First-principles data

| formula | space group | case | functional | remark | surface energy per unit area [J m⁻²] |
|---|---|---|---|---|---|
| Sb3In2 | P-3m1 | (10-11) surface, 14.3 Å thick film | AM05 | doubtful: it includes the strain energy of another functional's geometry | 0.3 |
| Ga2AlAs3 | P3m1 | (11-20) surface, 10.1 Å thick film | DFT-PBEsol | - | 0.7 |
| W3Mo | Cmmm | (010) surface, 9.0 Å thick film | MACE-MPA-0 (machine-learned potential) | - | 3.2 |
| TiNb2MoN4 | P-6m2 | (11-20) surface, 4.4 Å thick film | DFT-PBEsol | doubtful: it includes the strain energy of another functional's geometry | 2.8 |
| YSc4N5 | C2/m | (100) surface, 14.1 Å film | DFT-PBE | - | 2.8 |
| PdNi | R-3m | (11-20) surface, 8.1 Å thick film | DFT (LDA) | doubtful: it includes the strain energy of another functional's geometry | 2.3 |
| PtCoO2 | R-3m | (11-20) surface, 8.4 Å film | DFT (LDA) | doubtful: it includes the strain energy of another functional's geometry | 2.2 |
| Ta2NbC3 | Immm | (001) surface, 14.3 Å thick film | DFT-PBE | - | 3.3 |